PBEsol run on HfZrNbTe6, bromine on the tellurium site (next to 1 Hf and 2 Zr) in a sheet, 1 out of 18 (remark: doubtful) finished: work function Φ = 4.61 eV